amorphous In-Ga oxide (In:Ga = 1:5), Ga atom (neighbours O at 1.93, 1.97, 1.98 and 2.00 Å; H at 1.62 Å; nearest metal Ga at 2.99 Å; 1.62 Å from the defect) at an O vacancy with one H 3.2 Å away (charge -1; as H on metal; the missing O was bonded to 3 Ga; the metals nearest to the vacant site are Ga at 1.6 Å, In at 1.8 Å, Ga at 2.1 Å, Ga at 3.1 Å and Ga at 3.4 Å) by LAK ΔSCF on r2SCAN geometries (remark: not checked against measurements; a learned potential made the glass; metals trap two of the electrons, and in HSE06 such forms are almost never as stable as charge +1; without the cell's charged background, about 0.2 eV higher per unit of positive charge) => Ga 2p core-level binding energy shift relative to the Ga average in the defect-free film 0.16 eV